First-principles data

Nb₅Si₃ contact to Si (001), with segregated S by r2SCAN → interface energy 1.27 J/m²
trigonal NiTe₂ (0001) with a D03 LaMg₃ (111) overlayer by r²SCAN+rVV10 → work of separation 1.84 J/m², shortest distance across 2.87 Å, contact potential -2.35 eV
P213 PtAl(110) on P-4m2 AlGaAs2(100) [zincblende (110)] by r²SCAN+rVV10 with HSE06 band edges (remark: this method failed a lab check: a barrier's change between two metals on one substrate) → electron barrier 0.98 eV, hole barrier 0.77 eV
Pd (111)/sinoite-structured Si₂N₂O (010) stack by r²SCAN+rVV10 → spacing 1.76 Å
ZrSi₂ contact to ZnTe (001) by r²SCAN with HSE06 band edges (remark: this method failed a lab check: a barrier's change between two contacts on one III–V crystal; this method failed a lab check: a barrier's change between two nitrides or other such compounds on Si or Ge) → electron barrier 0.62 eV, hole barrier 1.34 eV
β-AlGaO₃/β-AlInₓGa₁₋ₓO₃ (x = 0.5) heterojunction, pseudomorphic on β-Ga₂O₃(2̄01) by a dielectric-dependent hybrid+SOC (remark: this method failed a lab check: barrier for holes) → hole barrier from the first layer into the second -0.406 eV
Os (0001)/rhombohedral perovskite-structured LaAlO₃ (101̄0) stack by r²SCAN+rVV10 (remark: this method failed a lab check: a work of adhesion's change between two substrates) → work of separation 1.14 J/m², work of adhesion (at most twice the metal's surface energy) 1.14 J/m², contact angle 133 degrees
cubic BaTe (100) with a tetragonal Mo₅Si₃ (100) overlayer by r²SCAN+rVV10 (remark: this method failed a lab check: work of separation) → work of separation 1.36 J/m²
Au(001) on YOF(0001) (rhombohedral oxyfluoride structure) by r²SCAN+rVV10 with HSE06 band edges → electron barrier 3.99 eV
monoclinic HfSe₃ (001)/monoclinic InTaO₄ (110) heterostructure by r²SCAN+rVV10 with HSE06 band edges → valence offset (film less substrate) 1.73 eV, conduction offset (film less substrate) -2.81 eV
trigonal Hf₂N₂S (0001) with a L12-ordered CuAu₃ (111) overlayer by r²SCAN+rVV10 (remark: this method failed a lab check: work of separation) → work of separation 1.02 J/m²
V₂AlC contact to Si (001) by r²SCAN with HSE06 band edges (remark: this method failed its lab check) → electron barrier 0.50 eV, hole barrier 0.62 eV
Sr₀.₅Pb₀.₅Zr₀.₇₅Ti₀.₂₅O₃/KNbO₃ heterojunction, pseudomorphic on KTa₀.₇₅Nb₀.₂₅O₃(001) by a dielectric-dependent hybrid+SOC (remark: this method failed a lab check: barrier for electrons) → electron barrier from the first layer into the second -1.570 eV
Ta (110)/rhombohedral oxyfluoride-structured YOF (0001) stack by r²SCAN+rVV10 → spacing 2.32 Å
bct In (101)/orthorhombic SrGa₂Te₄ (010) by r²SCAN+rVV10 with HSE06 band edges (remark: this method failed a lab check: a barrier's change between two metals on one substrate) → electron barrier 0.01 eV, hole barrier 0.84 eV
Mg0.1875Zn0.8125O/ZnO on Mg0.1875Zn0.8125O(0001) by HSE06+SOC (remark: this method failed a lab check: barrier for holes) → hole barrier from the first layer into the second -0.116 eV
I-42d CuInSe2(110) on Fd-3m Ge(110) by r²SCAN+rVV10 → valence offset (film less substrate) -0.44 eV; vs lab value: the interface of Ge with CuInSe2: valence band offset 0.48 eV (Ge's edge is the higher, amorphous Ge on fractured CuInSe2, photoemission)
P-4m2 InGaSb2(100) [zincblende (110)] on I-42d ZnSnSb2(110) by HSE06 (remark: not checked against measurements) → valence offset (film less substrate) 0.00 eV, conduction offset (film less substrate) -0.24 eV
monoclinic Bi₂Se₃O₁₀ (111̄)/cubic InAs (110) heterostructure by r²SCAN+rVV10 with HSE06 band edges → valence offset (film less substrate) -2.26 eV
chalcopyrite AgGaTe₂ (103)/chalcopyrite CuAlTe₂ (103) heterostructure, coincidence cell 2 by r²SCAN+rVV10 (remark: not checked against measurements) → valence offset (film less substrate) -0.06 eV, conduction offset (film less substrate) -1.01 eV
ScGa contact to AlGaN₂ (0001̄) by r²SCAN with HSE06 band edges (remark: this method failed its lab check) → electron barrier 1.87 eV, hole barrier 2.32 eV
a-HfO₂ with a Co₃Ir overlayer by r2SCAN (remark: a learned potential made the glass; this method failed a lab check: effective work function on HfO₂) → effective work function 4.355 eV
orthorhombic Ca₂SnO₄ (111) with a cubic TaN (100) overlayer by r²SCAN+rVV10 (remark: this method failed a lab check: work of separation) → work of separation 2.40 J/m²
tetragonal Mn₃Ga (001) with a trigonal Ta₂C (0001) overlayer by r²SCAN+rVV10 → work of separation 4.95 J/m², shortest distance across 2.65 Å, contact potential 0.76 eV